When Ag1 Au1 Sc1 (space group I4mm) is calculated with DFT-LDA, the bulk modulus B is 142 GPa.
We ran MACE-MPA-0 (machine-learned potential) on Ba1 Hg1 Si1 (space group P63/mmc) and found that its bulk modulus B is 43 GPa.
We ran PET-OMat-S (machine-learned potential) on Hg1 Se2 Zn1 (space group P-4m2) and found that its bulk modulus B is 48 GPa.
When Ca1 O6 Ru2 Sr1 (space group C2/m) is calculated with r²SCAN, the bulk modulus B is 176 GPa.
We ran PET-OMAD-S (machine-learned potential) on Nb1 Pd2 Pt5 (space group I4/mmm) and found that its bulk modulus B is 236 GPa.
We ran MACE-MPA-0 (machine-learned potential) on Cd3 Hg2 Se2 Te3 (space group Cm) and found that its bulk modulus B is 35 GPa.
We ran r²SCAN on Nb2TiGeC4 (space group P3m1) (on the lattice of Nb2TiSiC4) and found that its bulk modulus B is 212 GPa.
We ran r2SCAN+rVV10 on B3 In1 N4 (space group Cm) and found that its bulk modulus B is 154 GPa.
We ran r²SCAN on Al1 Hf1 Ta1 (space group P63/mmc) and found that its bulk modulus B is 151 GPa.
When Ba3La6CoRu2 (space group P-31m) is calculated with MACE-MPA-0 (machine-learned potential), the bulk modulus B is 23 GPa.
We ran PET-OMAD-S (machine-learned potential) on Al1 Au2 Zr1 (space group Fm-3m) and found that its bulk modulus B is 137 GPa.
We ran MACE-MPA-0 (machine-learned potential) on Cu1 Hf1 (space group Pm-3m) and found that its bulk modulus B is 121 GPa.